formula & symmetry & case & method & work function [eV] \\
\hline
orthorhombic ScFeSi (scandium iron silicide) & Pnma, No. 62 & (100) surface, Sc-terminated, with Fe beneath & DFT (r2SCAN) & 2.84 \\
hexagonal ScCuGe (scandium copper germanide) & P-62m, No. 189 & (10-10) surface, terminated by half a plane of Cu, with Ge beneath & DFT (r2SCAN) & 4.40 \\